Calculated properties

According to PBEsol, intergranular diffusion of Si along the Σ5 (001) twist grain boundary of fcc Al (remark: the same calculation in r2SCAN missed its lab check) has an Ea along [310], with any defect formation energy included of 0.93 eV, an Ea along [1̄30], with any defect formation energy included of 0.81 eV, a minimum activation energy over directions, referenced to bulk diffusion of -0.47 eV and a minimum Qgb plus segregation energy, relative to lattice diffusion of -0.66 eV. According to r2SCAN, interstitial Fe in monoclinic HfO2 in P21/c (net spin 3 μB at charge +3 and 4 μB at charge +2) (remark: the spin is unsure; a lower electronic state was found; such energies were too low in their lab check) has a vertical optical emission energy, conduction band to defect, charge +3 before capture of 1.86 eV and a vertical electron photoionization energy of the defect in charge state +2 of 4.27 eV. At the rev-vdW-DF2 level, the reaction SiF2I2* → SiFI2* + F* on Co/Si-terminated CoSi2(110) (remark: this method missed its lab check; the path may rise further; only an estimate, as no saddle converged) shows an activation energy from the adsorbed reactant of 0.05 eV and a transition-state level on the energy profile, with the gas-phase reactant as zero of -0.77 eV. At the r2SCAN level, F substituting for O in quartz-type germanium(IV) oxide (spin-polarized, total moment 0 μB at charge state +1 and 1 μB at charge state 0) (remark: one charge is never the lowest (negative U); one vibration describes it poorly; such values missed their lab check) shows a Huang–Rhys S of the final charge state +1 after a vertical transition at the geometry of charge state 0 of 80, a ħΩ (charge +1, +1/0 configuration coordinate) of 26 meV, a ħΩ (charge 0, +1/0 configuration coordinate) of 21 meV and a spectral width of the emission at T = 0 K (h⁺ capture, initial q = 0) of 0.54 eV. According to r2SCAN+rVV10, rock-salt ZnO co-doped with 25 at.% Na and 25 at.% Y (cation basis) (fully relaxed Zn₂₄Na₁₂Y₁₂O₄₈ supercell, one special quasi-random structure) has a mean Bader net atomic charge on zinc of 1.28 e, a mean Bader net atomic charge on yttrium of 2.17 e, a mean Bader net atomic charge on sodium of 0.85 e and a mean Bader net atomic charge on oxygen of -1.40 e. According to G0W0@ωB97X-D3(BJ)//ωB97X-D3(BJ), gaseous TaO2F (name: fluorodioxotantalum) (remark: not checked against measurements) has an ionisation energy of occupied level 7, counted from the highest, degenerate levels grouped of 15.6 eV, an ionisation energy of occupied level 8, counted from the highest, degenerate levels grouped of 16.3 eV, an ionisation energy of occupied level 9, counted from the highest, degenerate levels grouped of 27.7 eV and an ionisation energy of occupied level 10, counted from the highest, degenerate levels grouped of 36.6 eV. According to RPBE, Ru substituting for Co at the coincidence interface of Si-terminated CoSi2(111) with Ru(0001) (one solute per 0.86 nm² of interface, lattice-matched at 7:13 surface cells with a 5.2° twist, mismatch strain of 2% and 2% taken up by Ru) (remark: not checked against measurements; an idealized interface, with no sites tried inside the Ru) has a lowest segregation energy, referenced to a substitutional site in bulk CoSi₂ (negative values favour segregation) of -1.21 eV. At the r2SCAN on HSE06 geometries level, Sc on Si's site next to interstitial F in 4H-SiC in P63mc (4H polytype, charge -1, spin 1/2, on the quasi-cubic site of Si, about C1 symmetry, nucleus: Si with 4 C at 1.87 to 1.91 Å, 1.89 Å from the atom with the most spin) (remark: this charge is never the stable one; the isotropic part lacks core polarization) shows a Fermi-contact hyperfine coupling a for silicon-29 of 25.9 MHz and a ²⁹Si dipolar hyperfine coupling T (A∥ = a_iso + 2T) of 0.75 MHz. According to RPBE ΔSCF on r2SCAN+rVV10 geometries, a C atom (bonded to H, 2 C and Ni; one of 4 alike) of intact adsorbed NiCp2 on Ru(0001) (clean surface) (0.99 nm⁻² coverage) (remark: not checked against measurements; partly dissociated, with a bond stretched by over 18%) has a XPS chemical shift of C 1s vs. C bonded to 4 H in CH₄(g) (adsorbate-free surface work function added) of -1.75 eV. According to optB88-vdW//rev-vdW-DF2, SiCl₄ on silicon-terminated tetragonal WSi₂(112) with a pre-existing CO coverage of 9.6 per nm² (in-plane cell area 1.24 nm²) (remark: the same calculation in rev-vdW-DF2 missed its lab check on clean surfaces; the surface itself rearranges; the layer rearranges into a lower form than its reference; the layer has a lower arrangement that the search missed; the search may have missed a lower arrangement of the layer; may include a further rebuilding of the surface; the layer is metastable) has an E_ads (negative if bound) of -0.59 eV and a shift in adsorption energy vs. the clean surface (positive if weaker) of -0.07 eV. According to r2SCAN+rVV10 with HSE06 band edges + a hydrogenic model with r2SCAN's band mass, Na substituting for Bi in rhombohedral dibismuth triselenide in R3̄m, No. 166 (remark: spin-orbit coupling matters here, and is left out; this method missed its lab check) has a (0/−) charge transition level above the VBM of 0.00 eV, a (0/−) charge transition level below the CBM of 0.81 eV, a (−/2−) charge transition level above the VBM of 0.01 eV and a (−/2−) charge transition level below the CBM of 0.80 eV. According to ωB97X-D3(BJ), Ta(CH₃)₃Cl₂ + GeH₂ → Ta(GeH₂Cl)(CH₃)₃Cl (insertion, gas phase) (remark: the bond is only partly broken in the product) has a Hirshfeld partial charge on Ta in the reaction product of 0.54 e and a Hirshfeld partial charge on Ge in the reaction product of 0.23 e. At the ωB97M-V//r2SCAN+rVV10 level, the reaction N-H* + Ga(NMe2)3 → N-Ga(NMe2)2* + HNMe2 (first ligand exchange) on GaN(101̄0) with NH₂ on every surface Ga and H on every surface N, one per atom (A = 0.99 nm² per surface cell) (remark: r2SCAN+rVV10 missed its lab check on barriers) shows an activation barrier from the adsorbed state of 0.95 eV, a transition state energy with respect to the isolated reactants of -0.42 eV and an activation energy of the reverse reaction starting from the adsorbed products of 0.37 eV. At the TASK level, V_O near the a-HfO₂/a-SiO₂ interface, model 2 (distance from interface 1 into the amorphous HfO₂: 1.0 Å) (remark: one site in one model; a lower structure may be missing; the same calculation in HSE06 missed its lab check) shows an Et − Ev (+2/+1), a-HfO₂ of 3.40 eV. At the ωB97X-D3(BJ) level, the transition state of the gas-phase ligand exchange Ru(CH3)Cp(CO)2 + Al(CH3)3 → Ru(CH3)2(CO)2 + Al(CH3)2Cp (singlet path, step 1 of 2) shows a Ru-C bond length (bond that breaks during the reaction) of 2.32 Å, a Mayer bond index of the Ru-C bond that the reaction cleaves of 1.15, an Al-C bond length (bond that breaks during the reaction) of 2.00 Å, a Mayer bond index of the Al-C bond that the reaction cleaves of 0.93, a d(Ru–C) for the bond formed by the reaction of 2.80 Å and a Mayer bond order of the new Ru–C bond made by the reaction of 0.15. At the r2SCAN on PBEsol geometries level, randomly distributed Ta_W substitutional defects in wolfram in Im3̄m, No. 229 (c = 6.0/100 per lattice site) shows a density of states at the Fermi level of 0.38 states/(eV atom). At the r2SCAN+rVV10//rev-vdW-DF2 level, the reaction Rh(EtCp)(chd)* → Rh(cyclo[CH2CHCHCHCHCH])(EtCp)* + H* on Rh(211) precovered with 11.2 H per nm² (1.78 nm² cell, chd: 1,3-cyclohexadiene) (remark: the same calculation in rev-vdW-DF2 missed its lab check on clean surfaces' barriers; the barrier may be far too high, as the path may not begin at the reactant's lowest pose; only an estimate, as no saddle converged; the slab's lower magnetic state isn't used; further bonds break past the saddle) shows an activation energy from the adsorbed reactant of 0.95 eV and a transition-state level on the energy profile, with the gas-phase reactant as zero of -2.63 eV. At the PBEsol on HSE06 geometries level, Cd substituting for In in bixbyite diindium trioxide in Ia3̄, No. 206 (charge +1, spin 1, on the In site with 6 O at a mean 2.19 Å, about C2 symmetry, nucleus: In with 6 O at 2.13 to 2.22 Å, 4.33 Å from the atom with the most spin, mean of 2 alike) (remark: a lower, rearranged state exists; the isotropic part lacks core polarization) shows an isotropic part of the ¹¹⁵In hyperfine interaction of -22.9 MHz and an anisotropic ¹¹⁵In hyperfine interaction constant b (A∥ = a + 2b) of 0.53 MHz. According to r2SCAN, W segregated at the Σ9 (114)[11̄0] symmetric tilt grain boundary in fcc Ir (substituted for Ir where the boundary is most open, one solute atom per 1.25 nm² of grain boundary) (remark: this method missed its lab check) has an impurity segregation energy with respect to the substitutional position in bulk Ir (negative = attractive) of -0.07 eV. At the PBEsol on r2SCAN geometries level, K diffusion via vacancies in TiRu in Pm3̄m, No. 221 (replacing titanium, with a titanium-site vacancy as its partner) (remark: not checked against measurements; an upper bound; activation energies built on it missed their lab check) shows a migration barrier in all three dimensions of 2.69 eV and a highest saddle-point energy for solute jumps, relative to the most stable solute–vacancy pair of 0.72 eV. At the HSE06 on r2SCAN geometries level, an O atom (bonded to 1 Ga and 3 Zn; 2.94 Å from the defect) at an O vacancy holding one H (charge +1; as H on metal; the missing O was bonded to 1 Ga and 3 Zn; nearest metals Ga at 1.8 Å, Zn at 2.3 Å, Zn at 2.4 Å, Zn at 2.5 Å and Zn at 3.6 Å) in amorphous GaZnO_x (Ga/Zn = 1/2) (remark: such values missed their lab check; a learned potential made the glass; the sign means little, as η is near 1) shows a ¹⁷O quadrupole coupling constant (C_Q) of -1.46 MHz. According to PBEsol with a finer k-mesh on r2SCAN+rVV10 geometries, a T-phase (P4mm) PbZr₀.₅Ti₀.₅O₃ (001) layer between two grounded Rh (001) contacts (16 cation planes thick, ending in (Zr,Ti)O2 below and PbO above, ordered alloy, fcc Rh strained to fit the film, single domain, polarized toward the top interface) (remark: the same calculation in HSE06 missed its lab check; the electrode is strained by up to 6.0%) has a Φn (P pointing away from the interface) of 1.25 eV, an n-type SBH (polarization into the interface) of 1.05 eV, a hole barrier Φh at the interface with negative bound polarization charge of 1.14 eV and a p-type Schottky barrier with polarisation pointing towards the interface of 1.35 eV. At the HSE06 on r2SCAN geometries level, a Ga atom (bonded to 4 O; 3.74 Å from the defect) at an O vacancy (charge 0; the missing O was bonded to 3 Ga; nearest metals Ga at 1.4 Å, Ga at 1.7 Å, Ga at 2.1 Å, Ga at 3.1 Å and Ga at 3.6 Å) in amorphous InGaO_x (In/Ga = 1/5) (remark: such values missed their lab check; a learned potential made the glass) shows a nuclear quadrupole coupling constant C_Q of ⁷¹Ga of 29.8 MHz. At the r2SCAN level, silicon(IV) oxide in P4₂/mnm, No. 136 (rutile structure, uniaxial tensile stress along [001]) (remark: past the first instability in r2SCAN) shows an elastic strain energy per atom under a tensile strain of 17.5% of 310.6 meV atom⁻¹, an elastic strain energy per atom under a tensile strain of 20% of 381.4 meV atom⁻¹, an elastic strain energy per atom under a tensile strain of 22.5% of 453.9 meV atom⁻¹, an elastic strain energy per atom under a tensile strain of 25% of 527.0 meV atom⁻¹, an elastic strain energy per atom under a tensile strain of 27.5% of 599.8 meV atom⁻¹ and an elastic strain energy per atom under a tensile strain of 30% of 671.5 meV atom⁻¹. At the HSE06//r2SCAN+rVV10 level, Sn/1T-ZrS₂ monolayer (single adatom) (remark: the same calculation in r2SCAN+rVV10 missed its lab check on barriers; the program warned about an electronic state; may depend on the cell and k-mesh) shows an Ea for hopping along the fast-diffusion direction of 0.458 eV. According to HISS, a C dangling bond (backed by three Si, a C adatom over a second-layer C) with added F near the interface of SiO2 on the polar faces of 4H-SiC (model 2) (0.4 Å into a-SiO₂ from interface 1, SiO₂/4H-SiC(0001) (Si face)) (remark: one site in one model; the site was built around H, so may be tight; a lower structure may be missing; not checked against measurements) has a binding energy of F relative to a free F atom (positive if bound), charge state 0 before and after binding of 4.77 eV, an energy released on capture of an isolated fluorine atom from vacuum (EF − EV = 0 in 4H-SiC) of 1.89 eV, an E_bind(F) (isolated-atom reference, exothermic positive, EF at midgap of 4H-SiC) of 3.73 eV and a binding energy with respect to free atomic fluorine for a Fermi level at the 4H-SiC conduction-band edge (positive means favourable) of 4.77 eV. According to r2SCAN+rVV10//rev-vdW-DF2, the reaction Al(N(CH3)2)2(MeCp)* → Al(N(CH3)2)2* + (MeCp)* on Al-terminated D023-ZrAl3(110) (remark: this method puts whole depositions too far uphill) has a surface reaction energy ΔE, each adsorbate in its own cell of -0.23 eV. According to r2SCAN, vanadium at the coincidence-lattice interface of copper (111) with the nitrogen-terminated (0001) face of WC-type TaN (1 solute per 0.66 nm², 4:3 surface unit cell match, twist angle 30°, TaN strain -0.6% and -0.6%) (remark: not checked against measurements; an idealized interface, with no sites tried inside the TaN; the two sides sheared, so it depends on the coverage; the fracture surfaces are metastable) has a fracture-surface segregation energy of a solute in Cu, from a bulk substitutional site to the Cu fracture surface, negative if bound of 0.00 eV. At the rev-vdW-DF2 level, CCO(a) → CO(a) + C(a) on Mo(321) precovered with 18.9 × 10¹⁴ O atoms/cm² (in-plane cell area 1.11 nm²) (remark: this method missed its lab check on clean surfaces' barriers; the layer has a lower arrangement that the search missed; the surface itself rearranges; counts from the reactant's rearranged layer; may include a further rebuilding of the surface) shows a ΔΔE_TS (covered − clean, each vs. gas phase) of 4.22 eV. According to BEEF-vdW on rescaled rev-vdW-DF2 geometries, substitutional H at the Al site 2.2 Å below the Al/Rh-terminated RhAl(110) surface (H in a side position in the vacancy, including vacancy formation) (remark: the same calculation in rev-vdW-DF2 missed its lab check on pure metals) has a substitutional formation energy of H on the Al site relative to ½ H₂(g) and bulk Al of 2.92 eV and a segregation energy relative to the equivalent site 4.3 Å below the surface (negative if this site is favored) of -0.01 eV. According to B2GP-PLYP-D3(BJ)//ωB97X-D3(BJ), the gas-phase dissociative electron attachment e⁻ + Hf(iPr)(NMe2)3 → Hf(iPr)(NMe2)2⁻ + NMe2 (remark: not checked against measurements) has a thermodynamic threshold energy at 0 K of 4.12 eV. At the PW6B95-D3(BJ)//ωB97X-D3(BJ) level, the reactant-side complex (gas-phase protolysis, Mo(NH₂)Cl₄ + NH₃ → Mo(NH₂)₂Cl₃ + HCl) (S = 1/2) (remark: not checked against measurements) shows a ΔH_298 with respect to the isolated reactants of -89.4 kJ mol⁻¹.